Calculated properties

NiMnO$_4$B (Pc, No. 7) by r²SCAN+U → mean Bader basin volume V$_{Bader}$ of Ni 8.8 Å^3, mean Bader basin volume V$_{Bader}$ of Mn 8.0 Å^3, mean Bader basin volume V$_{Bader}$ of B 1.6 Å^3, mean Bader basin volume V$_{Bader}$ of O 12.1 Å^3
GdCu4In (F-43m) by r2SCAN → mean Bader basin volume V$_{Bader}$ of Gd 16.3 Å^3, mean Bader basin volume V$_{Bader}$ of Cu 14.2 Å^3, mean Bader basin volume V$_{Bader}$ of In 20.4 Å^3
Rh$_4$Sb (I4/m, No. 87) by r2SCAN → mean Bader basin volume V$_{Bader}$ of Rh 14.7 Å^3, mean Bader basin volume V$_{Bader}$ of Sb 15.4 Å^3
Al$_3$InZn$_4$Ca$_2$ (P$\bar{4}$m2, No. 115) by r2SCAN → mean Bader basin volume V$_{Bader}$ of Ca 14.8 Å^3, mean Bader basin volume V$_{Bader}$ of Zn 23.9 Å^3, mean Bader basin volume V$_{Bader}$ of In 25.3 Å^3, mean Bader basin volume V$_{Bader}$ of Al 16.7 Å^3
Ga$_4$AuS$_7$ (Pmn2$_1$, No. 31) by r²SCAN+rVV10 → mean Bader basin volume V$_{Bader}$ of Au 29.8 Å^3, mean Bader basin volume V$_{Bader}$ of Ga 12.5 Å^3, mean Bader basin volume V$_{Bader}$ of S 28.2 Å^3
Al$_2$CuPd$_3$Hf$_2$ (P3m1, No. 156) by r2SCAN → mean Bader basin volume V$_{Bader}$ of Hf 14.0 Å^3, mean Bader basin volume V$_{Bader}$ of Pd 23.0 Å^3, mean Bader basin volume V$_{Bader}$ of Cu 17.1 Å^3, mean Bader basin volume V$_{Bader}$ of Al 8.6 Å^3
Zn$_4$TaTi (F$\bar{4}$3m, No. 216) by r2SCAN → mean Bader basin volume V$_{Bader}$ of Ti 11.7 Å^3, mean Bader basin volume V$_{Bader}$ of Ta 18.8 Å^3, mean Bader basin volume V$_{Bader}$ of Zn 14.3 Å^3
ZnMgLaCa (F$\bar{4}$3m, No. 216) by r2SCAN → mean Bader basin volume V$_{Bader}$ of Ca 16.3 Å^3, mean Bader basin volume V$_{Bader}$ of La 30.6 Å^3, mean Bader basin volume V$_{Bader}$ of Mg 30.0 Å^3, mean Bader basin volume V$_{Bader}$ of Zn 35.9 Å^3
Y2AuSi (P21/m) by r2SCAN → mean Bader basin volume V$_{Bader}$ of Y 16.4 Å^3, mean Bader basin volume V$_{Bader}$ of Au 31.6 Å^3, mean Bader basin volume V$_{Bader}$ of Si 29.2 Å^3
Bi$_3$Pd$_4$MgBa$_2$ (P$\bar{4}$m2, No. 115) by r²SCAN+rVV10 → mean Bader basin volume V$_{Bader}$ of Ba 27.0 Å^3, mean Bader basin volume V$_{Bader}$ of Mg 8.4 Å^3, mean Bader basin volume V$_{Bader}$ of Pd 25.9 Å^3, mean Bader basin volume V$_{Bader}$ of Bi 28.7 Å^3
Tl$_4$AtCl$_3$ (Cmmm, No. 65) by r²SCAN+rVV10 → mean Bader basin volume V$_{Bader}$ of Tl 32.7 Å^3, mean Bader basin volume V$_{Bader}$ of At 50.3 Å^3, mean Bader basin volume V$_{Bader}$ of Cl 33.3 Å^3
Cu$_2$Lu$_2$O$_5$ (Pna2$_1$, No. 33) by r2SCAN → mean Bader basin volume V$_{Bader}$ of Lu 11.9 Å^3, mean Bader basin volume V$_{Bader}$ of Cu 11.0 Å^3, mean Bader basin volume V$_{Bader}$ of O 13.3 Å^3
Li$_2$Ge$_3$Br$_8$ (C2/m, No. 12) by r²SCAN+rVV10 → mean Bader basin volume V$_{Bader}$ of Li 4.0 Å^3, mean Bader basin volume V$_{Bader}$ of Ge 17.4 Å^3, mean Bader basin volume V$_{Bader}$ of Br 35.8 Å^3
AlCuPr (P$\bar{6}$2m, No. 189) by r2SCAN → mean Bader basin volume V$_{Bader}$ of Pr 21.6 Å^3, mean Bader basin volume V$_{Bader}$ of Cu 22.3 Å^3, mean Bader basin volume V$_{Bader}$ of Al 18.6 Å^3
Ta$_4$C$_2$AsP (P$\bar{6}$m2, No. 187) by r2SCAN → mean Bader basin volume V$_{Bader}$ of Ta 12.2 Å^3, mean Bader basin volume V$_{Bader}$ of C 11.7 Å^3, mean Bader basin volume V$_{Bader}$ of As 20.0 Å^3, mean Bader basin volume V$_{Bader}$ of P 18.4 Å^3
PtTaSe$_5$ (Cmcm, No. 63) by r²SCAN+rVV10 → mean Bader basin volume V$_{Bader}$ of Pt 17.6 Å^3, mean Bader basin volume V$_{Bader}$ of Ta 12.7 Å^3, mean Bader basin volume V$_{Bader}$ of Se 25.8 Å^3